Computed values

Q: What does DFT (LDA) give for 2H-tungsten(IV) selenide in P63/mmc, hexagonal (+2.4% biaxial strain in the (0001) plane)?
A: The strain energy is 16.34 meV per atom and the avg. in-plane stress (+ = tension) is 5.407 GPa.

Task: estimate the MACE-MPA-0 (machine-learned potential) result for rhombohedral Bi2Ni2TiSr in R3m, rhombohedral (-0.8% biaxial strain in the (0001) plane).
Answer: strain energy 1.116 meV per atom and avg. in-plane stress (+ = tension) -0.962 GPa

Task: estimate the PBE+D3(BJ) result for trigonal SnTiS4 in P-3m1, trigonal (+0.8% biaxial strain in the (0001) plane).
Answer: strain energy 1.197 meV per atom and avg. in-plane stress (+ = tension) 1.268 GPa

Q: What does DFT (LDA) give for W3MoO12 in Cmmm (+2.25% shear strain between [001] and [100])?
A: The strain energy is 1.438 meV per atom and the shear stress is 1.514 GPa.

Task: estimate the MACE-MPA-0 (machine-learned potential) result for hexagonal CuAl in P-6m2, hexagonal (+1% uniaxial strain along [1-100]).
Answer: strain energy 0.502 meV per atom and stress along the uniaxial loading direction (positive for tension) 1.189 GPa

Q: What does CHGNet 0.3.0 (machine-learned potential) give for trigonal SnSi2 in P3m1, trigonal (-3.6% biaxial strain in the (0001) plane, other dimensions held) (remark: doubtful: it relaxed to a cell whose proportions differ from the given one's by over 8%)?
A: The strain energy is 22.61 meV per atom and the avg. in-plane stress (+ = tension) is -4.503 GPa.

Task: estimate the DFT-PBEsol result for Na5InGe2 in P21/m (-0.8% uniaxial strain along [100]).
Answer: strain energy 0.180 meV per atom and stress along the uniaxial loading direction (positive for tension) -0.205 GPa

Q: What does PET-OMat-S (machine-learned potential) give for tetragonal PtFe2Ru in P4/mmm, tetragonal (-0.5% biaxial strain in the (001) plane)?
A: The strain energy is 0.388 meV per atom and the avg. in-plane stress (+ = tension) is -0.963 GPa.